GGA-PBEsol run on Ni1 Rh4 (space group C2/m) finished: cell volume per atom = 13.0 Å³ per atom
vdW-DF-C09 run on In1 Ni4 Zr1 (space group F4̄3m), Co_{Ni}, on 1 of 16 sublattice sites finished: N(E) within ~0.4 eV of EF = 0.869 states/eV per atom
GGA-PBEsol run on Ga2GeTe (space group I-42d), (110) surface, 4.2 Å film finished: electron affinity χ = 3.92 eV
r2SCAN+SOC run on 4H-SiC, Mn_{Si} (site 2 of 2), on 1 of 16 sublattice sites finished: net magnetic moment of the simulation cell (spin only) = 3 Bohr magnetons, maximum spin magnetic moment on a single atom = 3.053 Bohr magnetons, highest atom-resolved orbital moment mL in absolute value = 0.003 Bohr magnetons